{"formula": "polar orthorhombic (Pca2_1) ZrO₂, La on 12.5% of cation sites, Ti on 6.25% of cation sites, compensating O vacancies on 3.12% of O sites", "case": "0 GPa, one Zr₂₆La₄Ti₂O₆₂ quasirandom supercell, spatially uniform +P to −P switching, tetragonal pathway", "xc": "r²SCAN+rVV10", "remark": "not checked against measurements; the polar phase is strongly distorted; the tetragonal structure is distorted; the reversed state isn't stable", "barrier to reach the tetragonal phase [meV per formula unit]": 9.7}
{"formula": "polar orthorhombic (Pca2_1) Hf₀.₅Zr₀.₅O₂, Gd on 6.25% of cation sites, Sc on 6.25% of cation sites, compensating O vacancies on 3.12% of O sites", "case": "0 GPa, one Hf₁₄Zr₁₄Gd₂Sc₂O₆₂ quasirandom supercell, spatially uniform +P to −P switching, tetragonal pathway", "xc": "r²SCAN+rVV10", "remark": "not checked against measurements; the polar phase is strongly distorted; the tetragonal structure is distorted; the reversed state isn't stable", "barrier to reach the tetragonal phase [meV per formula unit]": 22.3}
{"formula": "polar orthorhombic (Pca21) HfO2 with Mg on 9.38% of the cation sites and compensating vacancies on 4.69% of the O sites", "case": "stress-free, one quasi-random Hf29Mg3O61 cell, uniform polarization reversal through the tetragonal structure", "xc": "r²SCAN+rVV10", "remark": "not checked against measurements; the tetragonal structure is distorted; the reversed state isn't stable", "barrier to reach the tetragonal phase [meV per formula unit]": 26.7}
{"formula": "polar Pca2₁ phase of HfO₂ with 9.38 cat.% Si", "case": "0 GPa, one Hf₂₉Si₃O₆₄ quasirandom supercell, spatially uniform +P to −P switching, tetragonal pathway", "xc": "r²SCAN+rVV10", "remark": "not checked against measurements; the polar phase is strongly distorted; the tetragonal structure is distorted; the reversed state isn't stable", "barrier to reach the tetragonal phase [meV per formula unit]": 3.3}
{"formula": "polar orthorhombic (Pca21) ZrO₂ with Zn on 9.38% of the cation sites and compensating vacancies on 4.69% of the O sites", "case": "0 GPa, one Zr₂₉Zn₃O₆₁ quasirandom supercell, spatially uniform +P to −P switching, tetragonal pathway", "xc": "HSE06 on r²SCAN+rVV10 geometries", "remark": "not checked against measurements; the reversed state isn't stable", "barrier to reach the tetragonal phase [meV per formula unit]": 36.7}